{"formula": "2H-WSe2", "sg": "P63/mmc, hexagonal", "case": "Ta_W-Cl_Se pair, 2H polytype, at the measured lattice, charge 0, atom: Se with 2 W at 2.53 Å and 1 Ta at 2.56 Å, 2.6 Å from the defect", "xc": "PBEsol ΔSCF on r²SCAN geometries", "remark": "such values missed their lab check, which had only other elements", "EB(Se 3d) − EB(Se 3d, perfect crystal) [eV]": -0.21}
{"formula": "zinc-blende ZnSe", "sg": "F-43m", "case": "Sn on Zn's site, charge +2, atom: Se with 3 Zn at 2.55 Å and 1 Sn at 2.56 Å, 2.6 Å from the defect", "xc": "PBEsol ΔSCF on r²SCAN geometries", "remark": "such values missed their lab check, which had only other elements", "EB(Se 3d) − EB(Se 3d, perfect crystal) [eV]": 1.14}